Relaxed structures from a DFT study of the reaction N-Ta(NtBu)(NEt2)2* + NH3 + NH3 → N-Ta(NtBu)(NH2)(NEt2)* + HNEt2 + NH3 (co-reactant's ligand exchange; following N-H* + Ta(NtBu)(NEt2)3 → N-Ta(NtBu)(NEt2)2* + HNEt2; the grafted Ta is bonded to one NH of the surface) on β-Si3N4(0001) with 6.0 NH2 and 6.0 NH per nm²

They can include metastable forms, forms that only their symmetry keeps from distorting, and reference structures, such as a clean host or a free molecule. Many lattices were held, and may come from another functional. Learned potentials proposed many of the starting structures, and made any amorphous part.

A slab (8 C, 65 H, 72 N, 45 Si and 1 Ta atoms), relaxed in r2SCAN+rVV10 with the first 60 atoms held:
191
Lattice="13.1581 0 0 -6.5791 11.3953 0 0 0 27.5" pbc="T T F"
H 10.907 0.976 6
H 6.859 1.361 6
H 1.971 1.461 6
H 4.328 4.775 6
H 0.28 5.159 6
H 8.55 5.26 6
H -2.251 8.573 6
H 6.859 8.958 6
H 1.971 9.058 6
H 4.546 1.866 6.36
H -0.657 2.727 6.36
H 9.268 3.005 6.359
H -2.033 5.664 6.36
H 5.922 6.525 6.36
H 2.69 6.803 6.359
H 4.546 9.463 6.36
H -0.657 10.323 6.36
H -3.89 10.602 6.359
N 8.772 0 7.197
Si 10.487 0.212 7.197
Si 7.731 1.378 7.197
Si 1.52 2.207 7.197
N -0.203 2.392 7.197
N 4.609 2.426 7.197
N 8.752 2.779 7.197
N 2.193 3.798 7.197
Si 3.908 4.011 7.197
Si 1.152 5.177 7.197
Si 8.099 6.006 7.197
N -1.97 6.225 7.197
N 6.376 6.19 7.197
N 2.173 6.577 7.197
N -4.386 7.597 7.197
Si -2.672 7.809 7.197
Si 7.731 8.975 7.197
Si 1.52 9.804 7.197
N -0.203 9.989 7.197
N 4.609 10.023 7.197
N -4.406 10.375 7.197
N 4.386 0 8.649
N 10.985 1.02 8.649
N 1.97 1.372 8.649
N 6.782 1.406 8.649
Si 5.059 1.591 8.649
Si -1.152 2.42 8.649
Si 9.251 3.586 8.649
N -2.193 3.798 8.649
N 4.406 4.818 8.649
N 0.203 5.205 8.649
N 8.549 5.171 8.649
Si -1.52 5.39 8.649
Si 5.427 6.218 8.649
Si 2.672 7.384 8.649
N 4.386 7.597 8.649
N -2.173 8.617 8.649
N 1.97 8.969 8.649
N 6.782 9.003 8.649
Si 5.059 9.188 8.649
Si -1.152 10.017 8.649
Si -3.908 11.183 8.649
Si 10.492 0.2 10.1
Si 7.74 1.39 10.098
Si 1.506 2.209 10.102
N -0.219 2.394 10.095
N 4.614 2.413 10.094
N 8.761 2.793 10.095
N 2.192 3.8 10.133
Si 3.913 3.998 10.1
Si 1.158 5.19 10.102
Si 8.087 6.007 10.102
N -1.962 6.211 10.095
N 6.361 6.19 10.094
N 2.182 6.591 10.096
N -4.386 7.597 10.133
Si -2.665 7.797 10.102
Si 7.738 8.987 10.102
Si 1.506 9.804 10.102
N -0.219 9.987 10.093
N 4.617 10.009 10.095
N -4.401 10.391 10.096
N 2.193 11.394 10.123
N 6.793 1.423 11.544
N 4.384 0.001 11.644
N 10.993 1.002 11.55
N 1.952 1.379 11.557
Si 5.077 1.587 11.554
Si -1.162 2.407 11.557
Si 9.243 3.601 11.56
N 4.41 4.802 11.555
N 0.216 5.223 11.557
N 8.533 5.177 11.557
Si -1.506 5.384 11.558
Si 5.419 6.206 11.555
Si 2.666 7.403 11.556
N -2.17 8.601 11.556
N 1.949 8.972 11.56
N 6.795 9.014 11.557
Si 5.075 9.182 11.554
Si -1.165 10.007 11.552
Si -3.913 11.201 11.556
N 10.964 3.797 11.652
N 4.386 7.595 11.651
N -0.157 2.416 12.938
N 4.571 2.453 12.937
N 8.736 2.734 12.945
N 6.426 6.223 12.935
N -2.017 6.252 12.938
N -0.164 10.019 12.93
N 4.564 10.05 12.934
N -4.406 10.325 12.941
Si 10.475 0.229 13.011
Si 7.715 1.362 13.011
Si 1.537 2.21 13.02
Si 3.902 4.019 13.014
Si 1.142 5.158 13.019
Si 8.121 6.01 13.021
N 2.185 6.523 12.951
Si -2.677 7.826 13.022
Si 7.725 8.961 13.017
Si 1.529 9.828 13.017
N 8.774 0.01 13.137
N 2.196 3.801 13.184
N -4.383 7.601 13.187
H 4.172 1.818 13.63
H 9.496 2.674 13.627
H -0.509 3.076 13.632
H -2.433 5.619 13.623
H 2.982 6.408 13.582
H 6.085 6.9 13.618
H 4.198 9.424 13.648
H -3.644 10.276 13.62
H -0.506 10.7 13.611
H 1.815 7.994 14.314
N 10.899 1.111 14.428
N 6.724 1.225 14.408
N 2.103 1.382 14.429
N 4.353 4.934 14.417
N 0.137 5.088 14.421
N 8.678 5.179 14.429
N -2.229 8.724 14.431
N 6.724 8.897 14.437
H 5.343 5.117 14.525
N 1.982 8.999 14.462
H 1.794 0.428 14.562
H 11.88 1.283 14.604
H 8.379 4.223 14.559
H -0.523 5.842 14.561
H -1.245 8.923 14.564
H 6.085 9.671 14.575
H 6.086 1.964 14.661
H 7.181 0.793 15.205
H 10.418 0.775 15.256
H 2.033 1.918 15.285
H 3.951 4.579 15.276
H 0.63 4.863 15.274
H 8.621 5.71 15.288
H -2.655 8.395 15.288
H 7.262 8.724 15.278
H 2.439 6.459 15.961
H 8.469 2.31 16.074
H 4.714 8.375 16.325
Ta 2.243 9.41 16.396
N 4.156 9.058 16.827
H 10.007 2.032 16.904
N 1.911 11.106 16.893
C 8.929 2.135 17.049
C 2.335 6.252 17.033
H 6.279 1.259 17.113
H 2.335 5.163 17.148
H 0.185 6.343 17.129
N 0.936 8.273 17.399
H 4.76 9.64 17.39
H 3.214 6.646 17.548
H -0.515 9.771 17.466
C 1.054 6.835 17.601
H -1.144 8.131 17.582
C 8.342 0.888 17.723
H 8.758 3.016 17.677
C -0.328 8.793 17.919
C 6.858 1.131 18.031
H 6.44 0.286 18.584
H 6.737 2.031 18.641
H 1.002 6.589 18.672
H 10.157 0.484 18.839
C 9.095 0.651 19.041
C -0.373 8.921 19.438
H 2.12 11.164 19.551
H 9.001 1.514 19.708
H -1.329 9.345 19.758
H 0.428 9.578 19.786
H -0.258 7.954 19.932

A slab (8 C, 65 H, 72 N, 45 Si and 1 Ta atoms), relaxed in r2SCAN+rVV10 with the first 60 atoms held:
191
Lattice="13.1581 0 0 -6.5791 11.3953 0 0 0 27.5" pbc="T T F"
H 10.907 0.976 6
H 6.859 1.361 6
H 1.971 1.461 6
H 4.328 4.775 6
H 0.28 5.159 6
H 8.55 5.26 6
H -2.251 8.573 6
H 6.859 8.958 6
H 1.971 9.058 6
H 4.546 1.866 6.36
H -0.657 2.727 6.36
H 9.268 3.005 6.359
H -2.033 5.664 6.36
H 5.922 6.525 6.36
H 2.69 6.803 6.359
H 4.546 9.463 6.36
H -0.657 10.323 6.36
H -3.89 10.602 6.359
N 8.772 0 7.197
Si 10.487 0.212 7.197
Si 7.731 1.378 7.197
Si 1.52 2.207 7.197
N -0.203 2.392 7.197
N 4.609 2.426 7.197
N 8.752 2.779 7.197
N 2.193 3.798 7.197
Si 3.908 4.011 7.197
Si 1.152 5.177 7.197
Si 8.099 6.006 7.197
N -1.97 6.225 7.197
N 6.376 6.19 7.197
N 2.173 6.577 7.197
N -4.386 7.597 7.197
Si -2.672 7.809 7.197
Si 7.731 8.975 7.197
Si 1.52 9.804 7.197
N -0.203 9.989 7.197
N 4.609 10.023 7.197
N -4.406 10.375 7.197
N 4.386 0 8.649
N 10.985 1.02 8.649
N 1.97 1.372 8.649
N 6.782 1.406 8.649
Si 5.059 1.591 8.649
Si -1.152 2.42 8.649
Si 9.251 3.586 8.649
N -2.193 3.798 8.649
N 4.406 4.818 8.649
N 0.203 5.205 8.649
N 8.549 5.171 8.649
Si -1.52 5.39 8.649
Si 5.427 6.218 8.649
Si 2.672 7.384 8.649
N 4.386 7.597 8.649
N -2.173 8.617 8.649
N 1.97 8.969 8.649
N 6.782 9.003 8.649
Si 5.059 9.188 8.649
Si -1.152 10.017 8.649
Si -3.908 11.183 8.649
Si 10.492 0.2 10.1
Si 7.74 1.389 10.099
Si 1.505 2.209 10.101
N -0.219 2.393 10.094
N 4.617 2.415 10.095
N 8.761 2.792 10.095
N 2.193 3.799 10.131
Si 3.913 3.999 10.101
Si 1.159 5.19 10.101
Si 8.086 6.005 10.102
N -1.962 6.21 10.095
N 6.36 6.19 10.095
N 2.183 6.591 10.097
N -4.385 7.596 10.13
Si -2.664 7.797 10.101
Si 7.739 8.986 10.099
Si 1.506 9.803 10.106
N -0.219 9.987 10.092
N 4.617 10.009 10.095
N -4.4 10.39 10.094
N 2.193 11.393 10.126
N 6.796 1.42 11.547
N 4.386 0.004 11.641
N 10.989 1.002 11.551
N 1.953 1.377 11.555
Si 5.08 1.589 11.556
Si -1.164 2.406 11.556
Si 9.242 3.598 11.561
N 4.409 4.804 11.557
N 0.215 5.22 11.553
N 8.53 5.173 11.557
Si -1.506 5.383 11.557
Si 5.418 6.207 11.556
Si 2.665 7.403 11.559
N -2.168 8.601 11.554
N 1.946 8.971 11.566
N 6.796 9.012 11.553
Si 5.076 9.184 11.554
Si -1.165 10.008 11.551
Si -3.909 11.201 11.553
N 10.963 3.796 11.651
N 4.386 7.597 11.655
N -0.157 2.414 12.937
N 4.574 2.456 12.94
N 8.738 2.728 12.945
N 6.424 6.221 12.939
N -2.014 6.251 12.937
N 2.18 6.52 12.948
N -0.168 10.024 12.932
N 4.574 10.057 12.934
N -4.397 10.322 12.935
Si 10.475 0.231 13.015
Si 7.718 1.356 13.014
Si 1.537 2.207 13.018
Si 3.899 4.021 13.016
Si 1.141 5.156 13.014
Si 8.12 6.006 13.021
Si -2.675 7.824 13.018
Si 7.735 8.959 13.006
Si 1.523 9.815 13.032
N 8.774 -0.001 13.154
N 2.195 3.797 13.181
N -4.382 7.596 13.179
H 4.17 1.821 13.63
H 9.498 2.671 13.626
H -0.506 3.081 13.626
H -2.431 5.618 13.622
H 2.965 6.419 13.597
H 6.083 6.895 13.624
H -3.632 10.264 13.61
H -0.506 10.71 13.609
H 4.233 9.433 13.662
H 1.781 7.979 14.35
N 10.897 1.129 14.424
N 6.728 1.225 14.413
N 2.105 1.378 14.425
N 4.334 4.934 14.429
N 0.136 5.079 14.414
N 8.681 5.178 14.429
N -2.236 8.729 14.424
N 6.742 8.921 14.432
H 1.811 0.418 14.547
H 5.323 5.119 14.55
H -1.257 8.955 14.542
N 1.954 8.983 14.484
H 6.137 9.726 14.549
H 11.878 1.309 14.589
H 8.381 4.223 14.567
H -0.518 5.834 14.569
H 6.091 1.966 14.665
H 7.185 0.798 15.211
H 10.426 0.805 15.262
H 2.025 1.905 15.284
H 3.933 4.556 15.279
H 0.626 4.828 15.261
H 8.631 5.713 15.286
H -2.643 8.388 15.285
H 7.304 8.782 15.267
H 4.986 8.688 15.999
H 8.512 2.265 16.143
H 2.69 6.775 16.379
Ta 2.451 9.473 16.366
N 4.43 9.367 16.51
H 5.039 10.009 16.997
N 1.979 11.087 16.998
H 6.292 1.222 17.052
H 9.998 2.033 17.075
C 8.911 2.118 17.149
H 0.415 5.844 17.132
H 1.795 4.729 17.288
C 2.327 6.823 17.421
N 1.731 8.142 17.641
H 8.68 3.006 17.748
C 1.361 5.667 17.65
C 8.313 0.864 17.803
C 6.802 1.052 18.003
H 3.222 6.684 18.049
H 6.369 0.158 18.461
H 6.606 1.908 18.657
H 1.143 5.535 18.714
C 1.081 8.335 18.928
H 0.637 9.333 18.916
H 0.248 7.624 19.044
H 10.044 0.486 19.054
C 8.972 0.663 19.175
H 1.958 11.193 19.682
H 8.833 1.544 19.811
H 2.872 8.893 20.006
C 2.027 8.207 20.117
H 2.426 7.193 20.213
H 1.505 8.446 21.048

A slab (8 C, 65 H, 72 N, 45 Si and 1 Ta atoms), relaxed in r2SCAN+rVV10 with the first 60 atoms held:
191
Lattice="13.1581 0 0 -6.5791 11.3953 0 0 0 27.5" pbc="T T F"
H 10.907 0.976 6
H 6.859 1.361 6
H 1.971 1.461 6
H 4.328 4.775 6
H 0.28 5.159 6
H 8.55 5.26 6
H -2.251 8.573 6
H 6.859 8.958 6
H 1.971 9.058 6
H 4.546 1.866 6.36
H -0.657 2.727 6.36
H 9.268 3.005 6.359
H -2.033 5.664 6.36
H 5.922 6.525 6.36
H 2.69 6.803 6.359
H 4.546 9.463 6.36
H -0.657 10.323 6.36
H -3.89 10.602 6.359
N 8.772 0 7.197
Si 10.487 0.212 7.197
Si 7.731 1.378 7.197
Si 1.52 2.207 7.197
N -0.203 2.392 7.197
N 4.609 2.426 7.197
N 8.752 2.779 7.197
N 2.193 3.798 7.197
Si 3.908 4.011 7.197
Si 1.152 5.177 7.197
Si 8.099 6.006 7.197
N -1.97 6.225 7.197
N 6.376 6.19 7.197
N 2.173 6.577 7.197
N -4.386 7.597 7.197
Si -2.672 7.809 7.197
Si 7.731 8.975 7.197
Si 1.52 9.804 7.197
N -0.203 9.989 7.197
N 4.609 10.023 7.197
N -4.406 10.375 7.197
N 4.386 0 8.649
N 10.985 1.02 8.649
N 1.97 1.372 8.649
N 6.782 1.406 8.649
Si 5.059 1.591 8.649
Si -1.152 2.42 8.649
Si 9.251 3.586 8.649
N -2.193 3.798 8.649
N 4.406 4.818 8.649
N 0.203 5.205 8.649
N 8.549 5.171 8.649
Si -1.52 5.39 8.649
Si 5.427 6.218 8.649
Si 2.672 7.384 8.649
N 4.386 7.597 8.649
N -2.173 8.617 8.649
N 1.97 8.969 8.649
N 6.782 9.003 8.649
Si 5.059 9.188 8.649
Si -1.152 10.017 8.649
Si -3.908 11.183 8.649
Si 10.492 0.2 10.099
Si 7.74 1.389 10.097
Si 1.505 2.208 10.102
N -0.219 2.395 10.095
N 4.612 2.413 10.093
N 8.761 2.792 10.094
N 2.192 3.799 10.133
Si 3.913 3.998 10.1
Si 1.159 5.19 10.103
Si 8.086 6.007 10.102
N -1.961 6.211 10.096
N 6.36 6.189 10.095
N 2.184 6.59 10.097
N -4.386 7.597 10.131
Si -2.665 7.797 10.102
Si 7.738 8.987 10.101
Si 1.506 9.803 10.104
N -0.219 9.986 10.093
N 4.618 10.009 10.096
N -4.401 10.39 10.094
N 2.193 11.393 10.122
N 10.991 1.003 11.549
N 6.791 1.421 11.541
N 1.95 1.375 11.557
Si 5.076 1.582 11.55
Si -1.165 2.408 11.556
Si 9.242 3.602 11.558
N 4.41 4.801 11.556
N 0.217 5.224 11.56
N 8.533 5.177 11.555
Si -1.505 5.385 11.558
Si 5.419 6.205 11.557
Si 2.67 7.403 11.557
N -2.169 8.598 11.556
N 1.949 8.971 11.563
N 6.796 9.016 11.556
Si 5.076 9.186 11.558
Si -1.163 10.003 11.553
Si -3.912 11.198 11.556
N -2.195 11.393 11.641
N 10.963 3.798 11.65
N 4.389 7.597 11.655
N -0.161 2.417 12.939
N 4.568 2.445 12.934
N 8.731 2.736 12.94
N 6.425 6.215 12.941
N -2.011 6.251 12.941
N -0.164 10.014 12.934
N 4.567 10.058 12.94
N -4.401 10.322 12.94
Si 10.469 0.235 13.011
Si 7.713 1.363 13.005
Si 1.533 2.206 13.02
Si 3.899 4.01 13.01
Si 1.146 5.159 13.021
Si 8.122 6.007 13.021
N 2.196 6.518 12.951
Si -2.674 7.824 13.022
Si 7.73 8.959 13.014
Si 1.53 9.823 13.026
N 8.769 0.01 13.135
N 2.193 3.796 13.181
N -4.381 7.597 13.182
H 4.169 1.81 13.627
H 9.491 2.673 13.622
H -0.51 3.084 13.628
H -2.426 5.618 13.626
H 2.996 6.39 13.575
H 6.094 6.906 13.616
H 4.178 9.431 13.643
H -3.637 10.269 13.616
H -0.512 10.687 13.619
H 1.923 7.988 14.285
N 10.871 1.141 14.421
N 6.728 1.23 14.407
N 2.093 1.375 14.429
N 4.342 4.91 14.423
N 0.151 5.098 14.431
N 8.684 5.174 14.426
N -2.235 8.722 14.431
N 6.727 8.882 14.423
H 1.789 0.417 14.55
H 5.33 5.106 14.534
N 2.011 8.999 14.462
H 11.845 1.332 14.606
H 8.381 4.22 14.564
H -0.502 5.855 14.583
H -1.252 8.912 14.58
H 6.047 9.62 14.554
H 6.095 1.972 14.664
H 7.193 0.801 15.2
H 10.378 0.835 15.253
H 2.006 1.901 15.289
H 3.95 4.524 15.274
H 0.64 4.847 15.28
H 8.65 5.708 15.284
H -2.674 8.396 15.283
H 7.243 8.707 15.277
H 5.163 7.306 15.93
H 3.436 7.113 15.972
H 8.405 2.242 16.254
H 5.77 11.029 16.281
Ta 2.273 9.345 16.42
C 4.293 7.444 16.591
N 4.137 8.863 16.905
H 6.185 1.053 16.971
N 1.926 11.014 16.979
H 9.861 1.99 17.227
C 8.769 2.046 17.265
C 5.49 10.896 17.329
H 1.006 7.162 17.365
N 1.031 8.171 17.44
H 6.161 8.861 17.39
H 11.161 0.08 17.505
H 4.469 5.488 17.51
C 5.254 9.431 17.643
C 8.177 0.745 17.823
C 4.391 6.537 17.812
C 6.65 0.871 17.941
H 8.495 2.893 17.903
H 6.289 11.299 17.958
H 0.33 8.476 18.1
H -0.349 11.342 18.347
H 5.278 6.774 18.406
H 3.513 6.655 18.454
H 6.385 1.695 18.611
H 5.11 9.304 18.727
H 9.835 0.396 19.194
C 8.747 0.493 19.228
H 1.756 10.963 19.639
H 8.496 1.318 19.903

A slab (8 C, 65 H, 72 N, 45 Si and 1 Ta atoms), relaxed in r2SCAN+rVV10 with the first 60 atoms held:
191
Lattice="13.1581 0 0 -6.5791 11.3953 0 0 0 27.5" pbc="T T F"
H 10.907 0.976 6
H 6.859 1.361 6
H 1.971 1.461 6
H 4.328 4.775 6
H 0.28 5.159 6
H 8.55 5.26 6
H -2.251 8.573 6
H 6.859 8.958 6
H 1.971 9.058 6
H 4.546 1.866 6.36
H -0.657 2.727 6.36
H 9.268 3.005 6.359
H -2.033 5.664 6.36
H 5.922 6.525 6.36
H 2.69 6.803 6.359
H 4.546 9.463 6.36
H -0.657 10.323 6.36
H -3.89 10.602 6.359
N 8.772 0 7.197
Si 10.487 0.212 7.197
Si 7.731 1.378 7.197
Si 1.52 2.207 7.197
N -0.203 2.392 7.197
N 4.609 2.426 7.197
N 8.752 2.779 7.197
N 2.193 3.798 7.197
Si 3.908 4.011 7.197
Si 1.152 5.177 7.197
Si 8.099 6.006 7.197
N -1.97 6.225 7.197
N 6.376 6.19 7.197
N 2.173 6.577 7.197
N -4.386 7.597 7.197
Si -2.672 7.809 7.197
Si 7.731 8.975 7.197
Si 1.52 9.804 7.197
N -0.203 9.989 7.197
N 4.609 10.023 7.197
N -4.406 10.375 7.197
N 4.386 0 8.649
N 10.985 1.02 8.649
N 1.97 1.372 8.649
N 6.782 1.406 8.649
Si 5.059 1.591 8.649
Si -1.152 2.42 8.649
Si 9.251 3.586 8.649
N -2.193 3.798 8.649
N 4.406 4.818 8.649
N 0.203 5.205 8.649
N 8.549 5.171 8.649
Si -1.52 5.39 8.649
Si 5.427 6.218 8.649
Si 2.672 7.384 8.649
N 4.386 7.597 8.649
N -2.173 8.617 8.649
N 1.97 8.969 8.649
N 6.782 9.003 8.649
Si 5.059 9.188 8.649
Si -1.152 10.017 8.649
Si -3.908 11.183 8.649
Si 10.489 0.198 10.1
Si 7.74 1.389 10.099
Si 1.507 2.209 10.101
N -0.219 2.392 10.096
N 4.615 2.414 10.093
N 8.763 2.792 10.094
N 2.192 3.8 10.13
Si 3.913 3.998 10.1
Si 1.158 5.19 10.105
Si 8.086 6.008 10.101
N -1.96 6.209 10.098
N 6.361 6.189 10.095
N 2.183 6.589 10.092
N -4.386 7.598 10.13
Si -2.663 7.796 10.103
Si 7.738 8.988 10.102
Si 1.503 9.802 10.103
N -0.221 9.988 10.092
N 4.618 10.009 10.097
N -4.402 10.391 10.094
N 2.192 11.392 10.124
N 6.796 1.424 11.546
Si 2.671 7.404 11.547
N 4.382 0.004 11.637
N 10.983 0.999 11.555
N 1.951 1.379 11.555
Si 5.08 1.586 11.552
Si -1.168 2.401 11.551
Si 9.244 3.602 11.556
N 4.41 4.799 11.555
N 0.222 5.224 11.568
N 8.534 5.178 11.555
Si -1.5 5.384 11.562
Si 5.418 6.203 11.557
N 4.39 7.596 11.648
N -2.168 8.599 11.556
N 1.943 8.969 11.56
N 6.796 9.018 11.558
Si 5.077 9.184 11.558
Si -1.169 10.01 11.551
Si -3.913 11.202 11.554
N -2.192 3.796 11.656
N -0.156 2.389 12.931
N 4.579 2.451 12.937
N 8.74 2.733 12.938
N -2.018 6.246 12.947
N 6.422 6.214 12.941
N 2.209 6.511 12.935
N -0.172 10.035 12.927
N 4.562 10.048 12.943
N -4.401 10.327 12.938
Si 10.465 0.222 13.017
Si 7.717 1.364 13.014
Si 1.541 2.201 13.023
Si 3.902 4.011 13.014
Si 1.159 5.159 13.035
Si 8.118 6.01 13.018
Si -2.675 7.827 13.023
Si 7.731 8.963 13.017
Si 1.516 9.817 13.026
N 8.766 0.003 13.152
N 2.195 3.788 13.176
N -4.382 7.599 13.179
H 4.197 1.816 13.637
H 9.483 2.702 13.635
H -2.482 5.618 13.607
H 3.01 6.382 13.56
H 6.082 6.892 13.625
H 4.171 9.421 13.646
H -3.638 10.276 13.616
H -0.526 10.692 13.622
H -0.607 2.885 13.692
H 1.956 7.933 14.165
N 10.9 1.106 14.445
N 6.751 1.262 14.426
N 2.093 1.382 14.434
N 4.324 4.921 14.421
N 8.685 5.18 14.426
N -2.24 8.731 14.429
N 1.964 8.935 14.426
N 6.735 8.898 14.431
N 0.287 5.255 14.523
H -0.553 5.823 14.502
H 1.812 0.423 14.586
H 8.357 4.235 14.574
H 5.303 5.114 14.586
H -1.257 8.912 14.589
H 6.07 9.648 14.567
H 11.883 1.142 14.681
H 6.124 2.003 14.696
H 0.128 4.402 15.04
H 7.166 0.772 15.209
H 10.353 0.822 15.25
H 2.119 1.92 15.289
H 3.849 4.625 15.264
H 8.633 5.725 15.278
H -2.684 8.407 15.279
H 7.251 8.71 15.282
H 3.454 7.085 15.91
H 5.099 7.637 16.038
H 5.327 0.294 16.308
H 0.786 6.56 16.378
Ta 1.837 8.988 16.415
C 4.18 7.5 16.632
N 0.755 7.411 16.942
H 7.402 1.784 16.982
N 3.696 8.796 17.108
N 1.033 10.451 17.071
H 4.728 5.513 17.306
H 5.596 9.644 17.254
H -1.632 10.295 17.321
C -1.229 11.312 17.333
H 10.482 0.116 17.436
H -0.051 7.393 17.55
C 4.393 6.464 17.731
C 4.682 9.537 17.866
C 0.2 11.293 17.897
H 4.697 0.542 17.952
C 7.345 1.322 17.971
H 3.46 6.295 18.277
C 4.199 10.906 18.297
H 8.352 1.306 18.396
H 5.156 6.787 18.443
H 6.714 1.953 18.606
H 11.569 0.037 18.838
H 4.984 8.972 18.763
H 3.328 10.821 18.949
H -0.237 9.686 19.287
C 0.155 10.707 19.316
H 1.158 10.674 19.748
H -0.486 11.308 19.969
